First-principles data

- CuAuV$_2$O$_6$ in R3, no. 146: BLYP enthalpy of formation -1.72 eV/atom
- LaSiAl$_3$ in I4mm, no. 107: PET-MAD-S 1.6 (machine-learned potential) enthalpy of formation -0.44 eV/atom
- Ta$_4$CrRu$_3$N$_4$ in I4mm, no. 107: PET-OMat-S (machine-learned potential) enthalpy of formation -0.65 eV/atom
- tetragonal InTe: LDA enthalpy of formation -0.27 eV/atom [measured: formation enthalpy = -17.2 kcal/mol (298 K)]